## interstitial fluorine at the coincidence interface joining Si-terminated CoSi2(111) and N-terminated WC-type TaN(0001), most stable interstitial site that displaces no host atom, one solute atom per 0.86 nm², matched at 7:12 surface cells, rotated by 10.9°, TaN strained by -2.2% and -2.2%
DFT (r2SCAN) results
remark: not checked against measurements; an idealized interface, with no sites tried inside the TaN; a lower structure may exist; the clean interface may be only metastable
segregation energy from its most stable form, which pushes one Co off its site into an interstice, in bulk CoSi2 (negative if bound): -0.74 eV